Calculated properties

Formula & Space group & Functional & Remark & Result \\
\hline
rhombohedral V$_{2}$Se$_{3}$ & No. 167 & PET-OMat-S (machine-learned potential) & not the ground state & cell volume per atom 19 Å³/atom \\
BaSrPdAg & Amm2 & r2SCAN & - & longest Sr bond length in the first coordination shell 3.545 Å \\
hexagonal YMoB$_{4}$ & No. 191 & optB88-vdW & - & mean density of states in a window of roughly ±0.2 eV centred on E$_{F}$ 0.302 states/eV per atom \\
rhombohedral ordered AlP$_{0.75}$As$_{0.25}$ & No. 160 & rMGGAC & - & reciprocal of the direction-averaged inverse hole effective mass 0.416 m_0 \\